Computed values

| Formula | Space group | Theory | Result |
|---|---|---|---|
| Tl2CeUS4 | P2/m | r²SCAN+rVV10 | volume 27.6 Å³ per atom |
| Ag6Au5Bi | Cmmm | r2SCAN meta-GGA | interband ε2 (0.5 eV) 174; interband ε2 (0.75 eV) 80; interband ε2 (1 eV) 48; interband ε2 (1.25 eV) 31; interband ε2 (1.5 eV) 20; interband ε2 (2 eV) 10 |
| Ca2PtAu3Al4 | P-4m2 | r2SCAN meta-GGA | shear modulus 24.9 GPa; Young's modulus 68.4 GPa; Poisson ratio 0.38; density 8.19 g/cm³; hydrostatic bulk modulus 89.9 GPa; universal anisotropy index 0.95 |
| Ba2MgP2 | Ibam | r²SCAN+rVV10 | mean electron mass 0.38 electron masses |
| TlCm3O6 | Cmc21 | r2SCAN meta-GGA | field gradient Vzz (Tl) -24.8 ×10²¹ V/m²; field gradient's asymmetry (Tl) 0.38 |
| Ir2CuZn3 | Cmmm | r2SCAN meta-GGA | interband ε2 (3 eV) 12; interband ε2 (5 eV) 7.2 |
| CuZr2Te4 | Fd-3m | r²SCAN+rVV10 | energy of formation -0.83 eV per atom |
| BaAuZn2Sn | I4mm | r2SCAN meta-GGA | mean Bader charge (Ba) 1.29 e; mean Bader charge (Au) -1.04 e; mean Bader charge (Zn) 0.13 e; mean Bader charge (Sn) -0.50 e |
| ZnTi2Sn2O7 | C2/c | r²SCAN+rVV10 shifted to the HSE06 gap | refractive index at long wavelengths 2.09; electronic permittivity 4.36; refractive index at 589 nm 2.16; birefringence at long wavelengths 0.117; birefringence at 589 nm 0.134; Abbe number 20 |
| VMo2Se2S4 | P3m1 | r²SCAN+rVV10 | volume 19.3 Å³ per atom |
| Ti6TaCo5 | Immm | r2SCAN meta-GGA | field gradient Vzz (Ta) 4.26 ×10²¹ V/m²; field gradient's asymmetry (Ta) 0.60; quadrupole coupling size (Ta) 327 MHz; highest NQR line (Ta) 67.4 MHz |
| C4S6 | P21/c | r²SCAN+rVV10 | distance to the next valence band 0.23 eV |